First-principles data

r²SCAN+rVV10 gives a MoBa3N3(10-10) slab in P6_3/m, no. 176 (terminated by Ba over N) a surface energy γ of 0.73 J/m².
r2SCAN meta-GGA gives the (10-10) surface of LaPdAs in P63/mmc (ending in half a plane of La over PdAs) a surface energy γ of 1.43 J/m².
r2SCAN meta-GGA predicts that the (001) surface of Zr3Rh7Si4 in C2/m (ending in half a plane of Zr over Rh) has a surface energy γ of 2.10 J/m².
r2SCAN meta-GGA gives the (20-1) surface of NiV2S4 in C2/m (ending in S over VS) a surface energy γ of 0.51 J/m².
r2SCAN meta-GGA predicts that a Sr2GeF8(20-1) slab in C2/m, no. 12 (terminated by F over F and Sr) has a surface energy γ of 0.44 J/m².
r2SCAN meta-GGA gives the (111) surface of Mg3GeN in Pm-3m (ending in half a plane of N over Mg3Ge) a surface energy γ of 1.09 J/m².
r²SCAN+rVV10 gives a ScBi3Se6(001) slab in P2_1/m, no. 11 (terminated by Se over Se, Bi and Bi) a surface energy γ of 0.39 J/m².
r2SCAN meta-GGA gives a SnInSr(10-10) slab in P6_3/mmc, no. 194 (terminated by 0.5 Sr (out of 2 Sr) over In (out of InSn), Sn (out of InSn), 1.5 Sr (out of 2 Sr) and InSn) a surface energy γ of 0.77 J/m².